First-principles data

GaIn2BiO6 in R3 was studied in r2SCAN, where its hole eff. mass (directional harmonic avg.) equals 2.559 m0, its Voigt–Reuss–Hill shear modulus equals 58.50 GPa, its polycrystalline Young's modulus (Hill) equals 157.3 GPa, its elastic stiffness coefficient c11 equals 280.7 GPa and its elastic stiffness coefficient c12 equals 152.0 GPa.
ordered Na0.5Li0.5NbO3 in R3 (under 12 GPa pressure) was studied in RPBE (remark: doubtful), where its hole eff. mass (directional harmonic avg.) equals 2.422 m0.
ordered In0.25Ga0.75Te0.375Se0.625 in P3m1 was studied in LDA (remark: doubtful: the gap is so narrow that the bands may be inverted), where its hole eff. mass (directional harmonic avg.) equals 0.133 m0.
ScIn2GaN4 in Cm (-0.5% biaxial strain in the (001) plane) was studied in PBEsol (remark: doubtful), where its hole eff. mass (directional harmonic avg.) equals 1.170 m0.
cubic perovskite yttrium orthoaluminate was studied in r2SCAN, where its hole eff. mass (directional harmonic avg.) equals 0.756 m0.
ordered In0.5Al0.5Sb in P3m1 was studied in r2SCAN, where its hole eff. mass (directional harmonic avg.) equals 0.144 m0, its Voigt–Reuss–Hill shear modulus equals 26.59 GPa, its polycrystalline Young's modulus (Hill) equals 67.59 GPa, its elastic stiffness coefficient c11 equals 87.67 GPa and its elastic stiffness coefficient c12 equals 33.70 GPa.
orthorhombic tridymite (silicon dioxide) in C2221 was studied in r2SCAN (remark: doubtful), where its hole eff. mass (directional harmonic avg.) equals 2.360 m0.
Within PBEsol, ordered Al0.5In0.5N in P4/mmm is found to have a hole eff. mass (directional harmonic avg.) of 0.410 m0.
Within LDA, Pb2ZrSnO6 in P4/mmm (at 8 GPa) is found to have a hole eff. mass (directional harmonic avg.) of 0.445 m0.
Within r2SCAN+D3(BJ), VNb2TaO10 in Pm (+1.5% strain applied along the [100] axis) (remark: doubtful) is found to have a hole eff. mass (directional harmonic avg.) of 2.041 m0.
Within PBE, Pb2TiSnO6 in Pmm2 is found to have a hole eff. mass (directional harmonic avg.) of 0.617 m0.
HgCd2BeTe4 in Pmm2 was studied in LDA, where its hole eff. mass (directional harmonic avg.) equals 0.162 m0.
Within PBE, Al2BiLaO6 in R32 is found to have a hole eff. mass (directional harmonic avg.) of 1.848 m0.
Within revTPSS, ordered Hf0.25Zr0.5Ti0.25O2 in I-4 is found to have a hole eff. mass (directional harmonic avg.) of 1.571 m0.
Within PBE, ordered Sn0.2Si0.8 in Cm ((010) in-plane biaxial strain of +1%, no out-of-plane cell relaxation) (remark: doubtful: the gap is so narrow that the bands may be inverted) is found to have a hole eff. mass (directional harmonic avg.) of 0.173 m0.
Within LDA, PdNa2C2 in P-3m1 ((0001)-plane biaxial strain: +2.4%) (remark: doubtful) is found to have a hole eff. mass (directional harmonic avg.) of 0.720 m0.
Within PBEsol, ferroelectric LiTaO3 in R3c (-2% uniaxial strain along [11-20]) is found to have a hole eff. mass (directional harmonic avg.) of 1.748 m0, a strain energy of 2.890 meV/atom and a σ_uniaxial (tensile > 0) of -4.073 GPa.
Within PBE, GeSi3O8 in P312 (remark: doubtful) is found to have a hole eff. mass (directional harmonic avg.) of 2.116 m0.
pre-perovskite PbTiO3 in I4/m (-2% uniaxial strain along [001]) was studied in PBE, where its hole eff. mass (directional harmonic avg.) equals 1.281 m0, its strain energy equals 2.604 meV/atom and its σ_uniaxial (tensile > 0) equals -2.684 GPa.
Within LDA, ordered W0.5Mo0.5O2 in P-6m2 ((0001)-plane biaxial strain: -3%) is found to have a hole eff. mass (directional harmonic avg.) of 0.531 m0, a strain energy of 49.70 meV/atom and a half-trace of the in-plane stress tensor (compression negative) of -25.09 GPa.
Within PBE, NbTaYLaO8 in P2 is found to have a hole eff. mass (directional harmonic avg.) of 1.875 m0.
tetragonal potassium hexachlorostannate(IV) (+1.5% strain applied along the [001] axis) was studied in rSCAN (remark: doubtful), where its hole eff. mass (directional harmonic avg.) equals 2.154 m0.
PbSi5N8 in F-43m was studied in revPBE, where its hole eff. mass (directional harmonic avg.) equals 0.969 m0.
ordered Sn0.25Ge0.25Si0.5O2 in P1 (+0.75% strain applied along the [001] axis) was studied in PBE (remark: doubtful), where its hole eff. mass (directional harmonic avg.) equals 5.859 m0.
Within PBE, SnZrBa2O6 in P4/mmm is found to have a hole eff. mass (directional harmonic avg.) of 1.243 m0.
A sheet of GeSe (+0.8% biaxial strain in its plane) was studied in PBEsol, where its hole eff. mass (directional harmonic avg.) equals 0.145 m0, its strain energy equals 0.961 meV/atom and its mean in-plane stress (σxx + σyy)/2 (negative in compression) equals 0.542 N/m.
When TiO2 (anatase, I41/amd) is measured, the hole mass is 0.8 m_e. Within GFN1-xTB (tight binding), brookite titania is found to have a hole eff. mass (directional harmonic avg.) of 2.804 m0.
BaCaSn2O6 in P4/mmm was studied in PBE (remark: doubtful), where its hole eff. mass (directional harmonic avg.) equals 1.039 m0.
Within vdW-DF, Sn2ZrPb3O9 in Pmm2 is found to have a hole eff. mass (directional harmonic avg.) of 1.820 m0.
Within RPBE, NbTaO5 in Pmc21 ((010)-plane biaxial strain: +1.5%) (remark: doubtful) is found to have a hole eff. mass (directional harmonic avg.) of 4.828 m0.
Within PBE, NaP2BiSe6 in P21 ((001)-plane biaxial strain: +0.5%) is found to have a hole eff. mass (directional harmonic avg.) of 1.284 m0, a strain energy of 0.105 meV/atom and a half-trace of the in-plane stress tensor (compression negative) of 0.167 GPa.
Within r2SCAN, V6Na3N11 in P4bm is found to have a hole eff. mass (directional harmonic avg.) of 1.674 m0.